NiH in Fm-3m; PBE; mean Fermi velocity 4.077 10⁵ m/s; shear modulus (Hill average) 68.91 GPa; Young's modulus (Hill average) 185.2 GPa; elastic constant C11 274.5 GPa; elastic constant C12 159.2 GPa; elastic constant C44 77.61 GPa
hexagonal close-packed lead; PBEsol (remark: doubtful); mean Fermi velocity 10.42 10⁵ m/s; Poisson's ratio (Hill average) 0.389; transverse speed of sound in a polycrystal 0.985 km/s; elastic Debye temperature 106.8 K [expt.: Pb (Fm-3m): Poisson's ratio = 0.43 (isotropic), transverse speed of sound = 700 m/s, or 0.7 km/s (rolled), Debye temperature = 85 K (calorimetric, fit at T near theta/2)]
Mn₂PBr in R3m; rev-vdW-DF2; mean Fermi velocity 2.033 10⁵ m/s; largest spin moment on one atom 3.465 μB
GeTiN₂ in R-3m, at 15 GPa; PBE; mean Fermi velocity 3.144 10⁵ m/s
LiIr in P-6m2, +6.75% shear strain between [0001] and [11-20]; PBEsol (remark: doubtful); mean Fermi velocity 4.974 10⁵ m/s
CuGaOSe in P3m1; SCAN (remark: doubtful); mean Fermi velocity 3.493 10⁵ m/s
rock salt europium monoxide, -1% uniaxial strain along [111]; PBE; mean Fermi velocity 1.367 10⁵ m/s; largest spin moment on one atom 6.570 μB; energy relative to the unstrained cell 0.863 meV/atom; uniaxial stress, positive in tension -1.427 GPa [expt.: unstrained EuO (rock salt, Fm-3m): ordered moment = 6.9 μB (for Eu)]
CoPtSi2 in Pmm2; AM05; mean Fermi velocity 3.520 10⁵ m/s
PdMg in P4/mmm; PBEsol (remark: doubtful); mean Fermi velocity 7.866 10⁵ m/s
TaTiRu₂ in P4/mmm, +3% shear strain between [110] and [001]; PBEsol; mean Fermi velocity 3.398 10⁵ m/s; energy relative to the unstrained cell 3.917 meV/atom; shear stress 2.869 GPa
BaSi₂ (barium disilicide) in P-3m1, on the lattice of CaSi2; PBE+SOC (remark: doubtful); mean Fermi velocity 5.728 10⁵ m/s
CoFe in Pm-3m; rSCAN (remark: doubtful); mean Fermi velocity 7.020 10⁵ m/s